r2SCAN+rVV10 run on stepped Si(001)-(2×1) with rebonded SB steps, H-terminated except at the reaction site, reaction Cl* + H* → HCl(g) (recombinative desorption) at two neighbouring rebonded atoms at a step's foot (Ge-Cl and Ge-H), 4.73 nm² cell (remark: not checked against measurements) finished: ΔE_rxn (separated products) = 2.38 eV
HSE06-D3(BJ)//r2SCAN+rVV10 run on a-Al₂O₃ slab with 7.2 surface OH per nm², reaction OH* + HCOOH → O2CH* + H2O, 1.11 nm² cell (remark: not checked against measurements; one patch of a glass that a learned potential made; other bonds change too; the slab has a lower form) finished: E(separated products) − E(separated reactants) = -0.13 eV, gaseous product desorption energy = 1.04 eV
r2SCAN+rVV10//rev-vdW-DF2 run on elementary step Ir(CH₂CHCH₂)* + O* → Ir(CH₂CHCH)* + OH* on Ir(211) (remark: this method puts whole depositions too far uphill) finished: surface reaction energy ΔE, each adsorbate in its own cell = -0.09 eV
RPBE//rev-vdW-DF2 run on *CNH₂ → *CNH + *H on Mo₃Si(110) (Si-terminated) (remark: not checked against measurements) finished: surface reaction energy ΔE, each adsorbate in its own cell = 0.34 eV
rev-vdW-DF2 run on *AlF₃ → *AlF₂ + *F on Al₃Ta(110) (Al-terminated) (remark: this method puts whole depositions too far uphill) finished: surface reaction energy ΔE, each adsorbate in its own cell = 0.81 eV
r2SCAN+rVV10//rev-vdW-DF2 run on the reaction Mo(N(CH3)2)2* + O* → Mo(CH3NCH2)(N(CH3)2)* + OH* on Mo(321) (remark: this method puts whole depositions too far uphill) finished: surface reaction energy ΔE, each adsorbate in its own cell = -0.15 eV
RPBE//rev-vdW-DF2 run on HCO(ads) → CO(ads) + H(ads) on Ni-terminated δ-Ni₂Si(100) (axes b < a < c) (remark: not checked against measurements) finished: surface reaction energy ΔE, each adsorbate in its own cell = -0.96 eV
RPBE//rev-vdW-DF2 run on the reaction RuCl4* + AlH2* → AlH2Cl* + RuCl3* on Al-terminated RuAl(100) (remark: this method puts whole depositions too far uphill; a bond is so stretched that an adsorbate may be little more than its pieces) finished: surface reaction energy ΔE, each adsorbate in its own cell = -0.63 eV